According to r2SCAN meta-GGA, HfRuSb [F-43m] (r2SCAN structure) has an average Fermi velocity of 3.69 ×10⁵ m/s.

At the r2SCAN+rVV10//rev-vdW-DF2 level, the breakup of surface-bound Ru(PF$_{3}$) into surface-bound Ru and PF$_{3}$ fragments on (0001)-oriented ruthenium predosed with phosphorus to a surface density of 5.9 atoms/nm² (1.02 nm² of surface per periodic cell) (remark: the same calculation in rev-vdW-DF2 missed its lab check on clean surfaces' barriers; the surface itself rearranges; the barrier may be too low, as DFT didn't follow the whole path; the clean surface's value is doubtful) shows a coverage-induced shift of the transition-state energy from its clean-surface value, both relative to the gas phase of 0.35 eV.